Calculated properties

crystal & space group & system & theory & remark & result \\
\hline
W$_{3}$S$_{2}$Te$_{2}$Se$_{2}$ & Imm2, orthorhombic & - & rev-vdW-DF2 & - & formation energy -0.5 eV per atom \\
DyCu4In & F-43m & Y substituting for Dy, 1 in 4 & PBEsol & - & lattice constant a 7.131 Å; mean distance from the doped site to its 16 nearest neighbours 2.991 Å; change in volume per atom 0.124 % \\
V2Rh3 & Immm & (001) surface, 6.9 Å film & HSEsol & doubtful: it includes the strain energy of another functional's geometry & surface energy 2.5 J/m² \\
FeCo$_{2}$Al$_{3}$(1 1 0) surface & P4/mmm, tetragonal & 4.0 Å film & PBEsol & - & surface energy 2.3 J/m² \\